First-principles data

1. Ag2CuSn (I-4m2): r²SCAN+D3(BJ) (remark: doubtful: it includes the strain energy of another functional's geometry) ΔH_f 0.10 eV atom⁻¹